Simulation summary

WC predicts that the WMo2 (100) surface (space group Fmmm) (4.7-Å-thick slab) (remark: doubtful: it includes the strain energy of another functional's geometry) has a surface energy of 4.1 J/m^2.
PBE gives the ordered PtGe0.5Si0.5 (100) surface (space group Pmn21) (7.3-Å-thick slab) a DOS within ~0.2 eV of EF of 0.431 states/eV per atom.
HSEsol predicts that a sheet of TaReS4 (space group Pm) (1 layer) has a calculated bandgap of 1.9 eV.
r²SCAN gives the ordered Ta0.5Nb0.5Al3 (010) surface (space group C2/m) (5.7-Å-thick slab) a workfunction of 4.4 eV.
r²SCAN predicts that SnSi4C2Ge3 (space group Cm) has a DOS within ~0.4 eV of EF of 0.046 states/eV per atom.
PBE gives the boron nitride (110) surface (space group F-43m) (9.0-Å-thick slab) a valence band maximum below the vacuum level of 6.6 eV.
LDA gives S substituting for N in AlN (space group Fm-3m) (1 in 27) (remark: doubtful) a net spin magnetic moment per cell of 0.000 Bohr magnetons and a maximum local spin moment of 0.000 Bohr magnetons.
LDA predicts that an atomically thin sheet of ordered WSe1.75S0.25 (space group R3m) (thickness 1 layer) (remark: doubtful) has a CBM depth below vacuum of 3.9 eV.
PBEsol predicts that a mercury atom occupying a silver lattice site in hexagonal argentous oxide (1 of 18 replaced) has a DOS within ~0.4 eV of EF of 0.524 states/eV per atom.
PET-OMat-S (machine-learned potential) gives the Hf2Zr2C3N (11-20) surface (space group R-3m) (4.9-Å-thick slab) a surface energy of 3.3 J/m^2.
PBEsol predicts that ordered AgBr0.5I0.5 (space group R3m) has a calculated largest Eg near the Fermi energy of 0.888 eV and a calculated HOMO-LUMO energy gap ΔEHL of 0.888 eV.
RPBE gives rutile VO2 (space group P42/mnm) a DOS within ~0.2 eV of EF of 0.469 states/eV per atom, a spin polarization near EF of 98.56 % and a maximum local spin moment of 1.032 Bohr magnetons.
rev-vdW-DF2 gives WMoSeTe3 (space group Pm) a length of lattice vector a of 6.016 angstrom, a cell parameter along the b axis of 3.477 angstrom, a lattice constant c of 13.94 angstrom, a D_calc of 8.443 g/cm³, a mean nearest-neighbour distance of 2.640 angstrom and a lattice parameter β (conventional cell) of 90.00 °.
MS2 gives neutral antisite arsenic on the indium sublattice (next to 4 P) in In3P2As (space group I-4m2) (supercell of 30 atoms) a calculated largest Eg near the Fermi energy of 0.546 eV and a calculated HOMO-LUMO energy gap ΔEHL of 0.546 eV.
LDA predicts that a neutral Mo vacancy in 2H-MoS2 (space group P63/mmc) (24-atom cell) (remark: doubtful: the moment doesn't fit the electron count, so bands are partly filled on this k-mesh) has a net spin magnetic moment per cell of 1.621 Bohr magnetons and a maximum local spin moment of 0.178 Bohr magnetons.
PBE+D3(BJ) predicts that an atomically thin sheet of GaTeCl (space group Pnnm) (3-layer) has a valence band maximum below the vacuum level of 6.5 eV.
PBEsol predicts that a neutral indium vacancy in InLiO (space group P4/mmm) (vs. pure elements, 24 atoms/cell) has an E_form of 1.2 eV.
optB88-vdW predicts that a rhenium atom occupying a molybdenum lattice site in TaMoS4 (space group P-6m2) (1 of 4 replaced) (remark: doubtful: it includes the strain energy of another functional's geometry) has a substitution energy of 1.5 eV.
PBEsol gives the (11-20) surface of CuInO2 (space group P3m1) (5.1 Å film) a mean nearest-neighbour distance of 1.985 angstrom, a slab thickness between the outermost nuclei of 3.621 angstrom and a shortest nearest-neighbor distance of 1.879 angstrom.
PBEsol gives the CrMnTe2 (11-20) surface (space group P-3m1) (4.1-Å-thick slab) a surface energy of 0.5 J/m^2.
MACE-MPA-0 (machine-learned potential) gives a neutral Mg vacancy in MgZn4O5 (space group R-3m) (40-atom cell, from the pure elements) an E_form of 5.5 eV.
PBE predicts that Pt substituting for Ni in L10 NiFe (space group P4/mmm) (under +0.75% of biaxial strain in the (001) plane, 25% Pt) has a DOS within ~0.4 eV of EF of 0.728 states/eV per atom, a spin polarization near EF of -36.33 %, a net spin magnetic moment per cell of 12.87 Bohr magnetons and a maximum local spin moment of 2.699 Bohr magnetons.
PW91 predicts that a (010) film of WMoSi4 (about 8 Å thick ({001} on the underlying tetragonal axes), with Ge for the outermost Si) (remark: doubtful) has a DOS within ~0.2 eV of EF of 0.544 states/eV per atom.
PBE predicts that the (100) surface of Ni2GeSi (space group P21) (4.7 Å film) has a DOS within ~0.2 eV of EF of 0.405 states/eV per atom.